Relaxed structures from a DFT study of the reaction O-Si(SiCl3)Cl2* + NH3 → O-SiCl2(NH2)* + SiHCl3 (co-reactant's ligand exchange; following O-H* + Si2Cl6 → O-Si(SiCl3)Cl2* + HCl; the grafted Si is bonded to one O of the surface; SiCl3 = trichlorosilyl) on α-cristobalite SiO2(101) with 4.9 single silanols per nm²

They can include metastable forms, forms that only their symmetry keeps from distorting, and reference structures, such as a clean host or a free molecule. Many lattices were held, and may come from another functional. Learned potentials proposed many of the starting structures, and made any amorphous part.

A slab (5 Cl, 15 H, 64 O and 34 Si atoms), relaxed in r2SCAN+rVV10 with the first 40 atoms held:
118
Lattice="12.8567 0 0 -2.0524 12.6918 0 0 0 27.5" pbc="T T F"
H 7.08 2.814 6
H 3.353 5.987 6
H -0.375 9.16 6
H 8.755 12.333 6
H 1.73 0.184 6.474
H 10.859 3.357 6.474
H 7.132 6.53 6.474
H 3.405 9.703 6.474
O 5.86 1.102 7.332
O 2.133 4.275 7.332
O 11.262 7.448 7.332
O 7.535 10.621 7.332
Si 6.589 2.542 7.355
Si 2.862 5.715 7.355
Si -0.866 8.888 7.355
Si 8.264 12.061 7.355
Si 2.254 0.294 7.843
O 9.266 0.518 7.774
Si 11.383 3.467 7.843
O 5.539 3.691 7.774
Si 7.656 6.64 7.843
O 1.812 6.864 7.774
Si 3.929 9.813 7.843
O 10.942 10.037 7.774
O 0 2.816 7.898
O 9.129 5.989 7.898
O 5.402 9.162 7.898
O 1.675 12.335 7.898
Si 5.232 0.017 8.345
O 2.383 1.84 8.29
Si 1.505 3.19 8.345
O 11.512 5.013 8.29
Si 10.634 6.363 8.345
O 7.785 8.186 8.29
Si 6.907 9.536 8.345
O 4.058 11.358 8.29
O 7.806 2.577 8.414
O 4.078 5.75 8.414
O 0.351 8.923 8.414
O 9.48 12.096 8.414
Si 9.11 1.723 8.849
O 10.41 2.679 8.866
Si 5.377 4.892 8.854
O 6.68 5.847 8.865
Si 1.649 8.065 8.856
O 2.953 9.02 8.867
Si 10.777 11.237 8.853
O -0.773 12.191 8.867
O 5.245 0.637 9.835
O 1.533 3.834 9.823
O 10.667 7.015 9.818
O 6.917 10.159 9.835
O 5.187 4.306 10.349
O 10.551 10.666 10.346
O 8.944 1.156 10.352
O 1.442 7.502 10.356
O 0.11 2.15 11.243
O 9.176 5.367 11.209
Si 4.577 0.402 11.282
Si 0.868 3.581 11.266
Si 9.98 6.773 11.251
O 5.455 8.532 11.3
Si 6.261 9.934 11.29
O 1.721 11.688 11.281
O 3.575 1.624 11.614
O -0.169 4.773 11.598
O 8.971 7.987 11.578
O 5.262 11.168 11.608
Si 9.432 1.402 11.877
Si 5.669 4.529 11.881
Si 1.919 7.682 11.895
Si 11.051 10.853 11.875
O 7.143 3.919 12.123
O 3.388 7.059 12.107
O -0.339 10.207 12.054
O 10.889 0.774 12.155
O 9.547 2.969 12.241
O 5.781 6.095 12.242
O 2.032 9.242 12.314
O -1.658 12.414 12.265
O 5.746 0.419 12.403
Si 12.446 1.116 12.387
O 2.029 3.618 12.395
Si 8.683 4.328 12.359
O 11.134 6.768 12.386
Si 4.924 7.457 12.402
O 7.426 9.955 12.411
Si 1.188 10.617 12.379
Si -0.407 5.897 12.744
Si 5.058 12.313 12.724
O 8.353 0.644 12.815
Si 3.349 2.754 12.756
O 4.626 3.742 12.84
O 0.868 6.888 12.838
Si 8.744 9.08 12.757
O 10.011 10.084 12.846
O -0.165 1.796 13.849
O 8.905 5.031 13.815
O 1.36 11.34 13.829
O 5.053 8.065 13.897
H 0.748 1.761 14.175
O 2.99 2.047 14.179
H 9.802 4.96 14.176
O -0.771 5.176 14.16
H 8.694 7.394 14.232
H 5.937 8.246 14.242
O 8.437 8.323 14.161
O 4.902 11.606 14.174
H -0.375 4.314 14.338
H 3.453 1.23 14.402
H 1.756 10.841 14.55
Cl 6.634 2.483 15.319
Cl 9.836 1.626 15.696
Si 5.23 11.747 15.743
Si 7.926 1.234 16.284
Cl 6.67 10.415 16.269
Cl 3.504 11.315 16.756
Cl 7.781 1.531 18.291

A slab (5 Cl, 18 H, 1 N, 64 O and 34 Si atoms), relaxed in r2SCAN+rVV10 with the first 40 atoms held:
122
Lattice="12.8567 0 0 -2.0524 12.6918 0 0 0 27.5" pbc="T T F"
H 7.08 2.814 6
H 3.353 5.987 6
H -0.375 9.16 6
H 8.755 12.333 6
H 1.73 0.184 6.474
H 10.859 3.357 6.474
H 7.132 6.53 6.474
H 3.405 9.703 6.474
O 5.86 1.102 7.332
O 2.133 4.275 7.332
O 11.262 7.448 7.332
O 7.535 10.621 7.332
Si 6.589 2.542 7.355
Si 2.862 5.715 7.355
Si -0.866 8.888 7.355
Si 8.264 12.061 7.355
Si 2.254 0.294 7.843
O 9.266 0.518 7.774
Si 11.383 3.467 7.843
O 5.539 3.691 7.774
Si 7.656 6.64 7.843
O 1.812 6.864 7.774
Si 3.929 9.813 7.843
O 10.942 10.037 7.774
O 0 2.816 7.898
O 9.129 5.989 7.898
O 5.402 9.162 7.898
O 1.675 12.335 7.898
Si 5.232 0.017 8.345
O 2.383 1.84 8.29
Si 1.505 3.19 8.345
O 11.512 5.013 8.29
Si 10.634 6.363 8.345
O 7.785 8.186 8.29
Si 6.907 9.536 8.345
O 4.058 11.358 8.29
O 7.806 2.577 8.414
O 4.078 5.75 8.414
O 0.351 8.923 8.414
O 9.48 12.096 8.414
Si 9.109 1.722 8.848
O 10.409 2.679 8.867
Si 5.377 4.893 8.854
O 6.682 5.846 8.867
Si 1.649 8.063 8.852
O 2.952 9.021 8.868
Si 10.779 11.239 8.854
O -0.772 12.193 8.867
O 5.223 0.633 9.838
O 1.543 3.848 9.812
O 10.664 6.997 9.828
O 6.927 10.162 9.832
O 8.931 1.153 10.347
O 1.441 7.474 10.341
O 5.183 4.316 10.351
O 10.578 10.68 10.356
Si 4.601 0.44 11.312
O 0.109 2.19 11.253
Si 0.884 3.614 11.257
O 9.217 5.385 11.31
Si 10.019 6.793 11.287
O 5.516 8.521 11.322
Si 6.292 9.938 11.297
O 1.756 11.722 11.389
O 3.594 1.656 11.647
O -0.149 4.812 11.575
O 9.02 8.013 11.611
O 5.273 11.158 11.605
Si 9.45 1.373 11.865
Si 5.699 4.525 11.874
Si 1.969 7.651 11.863
Si 11.089 10.875 11.882
O 3.44 7.021 12.031
O 10.918 0.744 12.085
O 7.164 3.867 12.07
O -0.306 10.213 12.066
O 9.569 2.939 12.251
O 5.839 6.085 12.257
O 2.076 9.217 12.254
O -1.613 12.439 12.268
O 5.81 0.475 12.389
Si 12.462 1.123 12.369
O 2.053 3.659 12.369
Si 8.692 4.29 12.372
O 11.189 6.794 12.407
Si 4.958 7.44 12.4
O 7.465 9.983 12.407
Si 1.229 10.58 12.402
Si 5.085 12.297 12.732
O 8.394 0.617 12.823
Si 3.366 2.807 12.774
Si -0.353 5.912 12.751
O 0.94 6.875 12.844
Si 8.781 9.119 12.78
O 4.67 3.755 12.859
O 10.048 10.124 12.86
O 8.909 4.97 13.847
O -0.082 1.73 13.851
O 4.984 8.029 13.901
O 1.433 11.163 13.918
H -0.365 2.633 14.047
O 3.14 2.154 14.243
O -0.593 5.127 14.159
O 8.49 8.381 14.193
O 4.878 11.605 14.167
H 8.757 7.459 14.28
H 5.784 8.418 14.275
H 2.232 1.868 14.418
H 11.358 5.168 14.486
H 8.533 4.475 14.59
H 1.556 10.501 14.607
H 5.461 1.267 14.775
H 2.547 12.577 14.875
N 5.289 0.459 15.372
Cl 9.992 1.458 15.703
Si 4.882 12.013 15.753
Cl 7.129 3.02 15.889
H 4.833 0.817 16.208
Cl 6.641 10.862 16.259
Si 8.107 1.248 16.467
Cl 3.61 10.912 16.986
Cl 8.21 1.309 18.501

A slab (5 Cl, 18 H, 1 N, 64 O and 34 Si atoms), relaxed in r2SCAN+rVV10 with the first 40 atoms held:
122
Lattice="12.8567 0 0 -2.0524 12.6918 0 0 0 27.5" pbc="T T F"
H 7.08 2.814 6
H 3.353 5.987 6
H -0.375 9.16 6
H 8.755 12.333 6
H 1.73 0.184 6.474
H 10.859 3.357 6.474
H 7.132 6.53 6.474
H 3.405 9.703 6.474
O 5.86 1.102 7.332
O 2.133 4.275 7.332
O 11.262 7.448 7.332
O 7.535 10.621 7.332
Si 6.589 2.542 7.355
Si 2.862 5.715 7.355
Si -0.866 8.888 7.355
Si 8.264 12.061 7.355
Si 2.254 0.294 7.843
O 9.266 0.518 7.774
Si 11.383 3.467 7.843
O 5.539 3.691 7.774
Si 7.656 6.64 7.843
O 1.812 6.864 7.774
Si 3.929 9.813 7.843
O 10.942 10.037 7.774
O 0 2.816 7.898
O 9.129 5.989 7.898
O 5.402 9.162 7.898
O 1.675 12.335 7.898
Si 5.232 0.017 8.345
O 2.383 1.84 8.29
Si 1.505 3.19 8.345
O 11.512 5.013 8.29
Si 10.634 6.363 8.345
O 7.785 8.186 8.29
Si 6.907 9.536 8.345
O 4.058 11.358 8.29
O 7.806 2.577 8.414
O 4.078 5.75 8.414
O 0.351 8.923 8.414
O 9.48 12.096 8.414
Si 10.776 11.237 8.85
Si 9.108 1.722 8.852
O 10.411 2.674 8.866
Si 5.378 4.891 8.851
O 6.68 5.849 8.865
Si 1.65 8.063 8.854
O 2.95 9.024 8.867
O -0.772 12.188 8.869
O 5.25 0.623 9.841
O 1.539 3.817 9.831
O 10.686 7.03 9.809
O 6.901 10.182 9.829
O 5.192 4.291 10.337
O 1.463 7.471 10.347
O 10.536 10.664 10.339
O 8.926 1.167 10.359
O 9.29 5.315 11.183
Si 4.598 0.428 11.298
O 0.122 2.154 11.288
Si 0.898 3.578 11.289
Si 10.032 6.753 11.252
O 5.477 8.531 11.281
Si 6.277 9.936 11.297
O 1.744 11.714 11.357
O 3.599 1.652 11.608
O -0.126 4.781 11.618
O 8.988 7.934 11.594
O 5.272 11.149 11.682
Si 9.45 1.377 11.879
Si 5.724 4.515 11.853
Si 1.97 7.653 11.875
Si 11.064 10.825 11.858
O 7.198 3.88 12.042
O -0.323 10.167 11.982
O 10.909 0.725 12.089
O 3.444 7.043 12.088
O 5.858 6.086 12.182
O 9.583 2.936 12.283
Si 8.728 4.311 12.327
O 2.07 9.225 12.258
O -1.637 12.381 12.273
O 5.776 0.457 12.41
Si 12.457 1.077 12.386
O 2.065 3.607 12.41
O 11.194 6.78 12.375
Si 4.985 7.431 12.375
O 7.468 9.942 12.389
Si 1.192 10.573 12.354
O 8.401 0.606 12.84
Si 3.408 2.779 12.763
O 4.687 3.752 12.829
Si -0.355 5.906 12.767
Si 8.766 9.05 12.751
O 10.05 10.037 12.84
Si 5.071 12.332 12.759
O 0.936 6.879 12.85
O 8.974 5.115 13.723
O -0.085 1.641 13.883
O 5.151 8.023 13.872
O 1.322 11.167 13.877
H 12.417 2.501 14.138
O 3.239 2.047 14.216
O -0.611 5.178 14.197
O 8.436 8.319 14.165
O 4.821 11.664 14.226
H 8.782 7.424 14.276
H 6.039 8.02 14.253
H 2.321 1.817 14.418
H 8.333 4.952 14.446
H 11.321 5.146 14.474
H 1.343 10.468 14.541
H 4.639 0.607 14.963
Cl 6.507 4.883 15.53
Si 6.895 2.731 15.68
Si 4.189 11.592 15.671
N 4.878 0.11 15.836
Cl 3.304 9.81 16.042
H 1.963 12.355 16.15
Cl 8.929 2.848 16.349
H 5.125 0.868 16.529
Cl 5.511 11.988 17.114
Cl 5.85 2.453 17.626

A slab (5 Cl, 18 H, 1 N, 64 O and 34 Si atoms), relaxed in r2SCAN+rVV10 with the first 40 atoms held:
122
Lattice="12.8567 0 0 -2.0524 12.6918 0 0 0 27.5" pbc="T T F"
H 7.08 2.814 6
H 3.353 5.987 6
H -0.375 9.16 6
H 8.755 12.333 6
H 1.73 0.184 6.474
H 10.859 3.357 6.474
H 7.132 6.53 6.474
H 3.405 9.703 6.474
O 5.86 1.102 7.332
O 2.133 4.275 7.332
O 11.262 7.448 7.332
O 7.535 10.621 7.332
Si 6.589 2.542 7.355
Si 2.862 5.715 7.355
Si -0.866 8.888 7.355
Si 8.264 12.061 7.355
Si 2.254 0.294 7.843
O 9.266 0.518 7.774
Si 11.383 3.467 7.843
O 5.539 3.691 7.774
Si 7.656 6.64 7.843
O 1.812 6.864 7.774
Si 3.929 9.813 7.843
O 10.942 10.037 7.774
O 0 2.816 7.898
O 9.129 5.989 7.898
O 5.402 9.162 7.898
O 1.675 12.335 7.898
Si 5.232 0.017 8.345
O 2.383 1.84 8.29
Si 1.505 3.19 8.345
O 11.512 5.013 8.29
Si 10.634 6.363 8.345
O 7.785 8.186 8.29
Si 6.907 9.536 8.345
O 4.058 11.358 8.29
O 7.806 2.577 8.414
O 4.078 5.75 8.414
O 0.351 8.923 8.414
O 9.48 12.096 8.414
Si 9.107 1.722 8.848
O 10.409 2.676 8.866
Si 5.376 4.891 8.851
O 6.681 5.845 8.866
Si 1.65 8.064 8.855
O 2.953 9.021 8.865
Si 10.776 11.238 8.852
O -0.774 12.19 8.867
O 5.253 0.635 9.836
O 1.545 3.832 9.821
O 10.684 7.012 9.819
O 6.907 10.179 9.829
O 5.185 4.294 10.341
O 1.465 7.478 10.349
O 10.542 10.67 10.344
O 8.915 1.162 10.35
O 9.278 5.317 11.227
Si 4.618 0.403 11.3
O 0.14 2.148 11.264
Si 0.909 3.575 11.274
Si 10.04 6.748 11.267
O 5.53 8.496 11.283
Si 6.292 9.923 11.3
O 1.77 11.686 11.306
O 3.608 1.619 11.633
O -0.126 4.766 11.613
O 9.001 7.93 11.612
O 5.272 11.114 11.693
Si 9.447 1.347 11.867
Si 5.716 4.497 11.856
Si 1.983 7.662 11.876
Si 11.085 10.83 11.862
O 10.918 0.717 12.049
O 7.19 3.858 12.045
O -0.302 10.179 11.973
O 3.457 7.039 12.069
O 5.854 6.058 12.223
O 9.576 2.908 12.291
Si 8.721 4.279 12.332
O 2.079 9.224 12.275
O -1.631 12.386 12.284
O 5.802 0.433 12.404
Si 12.46 1.08 12.366
O 2.084 3.61 12.383
O 11.204 6.762 12.389
Si 4.994 7.422 12.381
O 7.488 9.946 12.387
Si 1.215 10.586 12.36
O 8.414 0.572 12.832
Si 3.404 2.756 12.771
Si -0.333 5.896 12.758
O 0.955 6.863 12.84
Si 8.785 9.058 12.759
O 10.071 10.037 12.843
Si 5.077 12.287 12.79
O 4.701 3.721 12.853
O 8.948 5.062 13.757
O 1.332 11.254 13.833
O -0.12 1.68 13.858
O 5.131 8.013 13.878
H -0.369 2.595 14.04
O 3.197 2.088 14.24
O -0.583 5.151 14.187
H 6.015 8.204 14.217
O 8.453 8.329 14.176
H 8.731 7.408 14.257
O 4.873 11.644 14.256
H 2.31 1.736 14.398
H 8.535 4.644 14.525
H 11.359 5.194 14.486
H 1.595 10.682 14.566
H 4.572 0.542 15.169
Cl 7.796 2.534 15.409
H 4.939 3.101 15.615
Si 4.211 11.678 15.721
N 5.235 0.311 15.904
Cl 3.277 9.862 16.006
Cl 6.498 5.459 16.115
Si 6.187 3.444 16.285
H 4.829 0.477 16.815
Cl 5.66 11.769 17.141
Cl 6.129 2.945 18.25
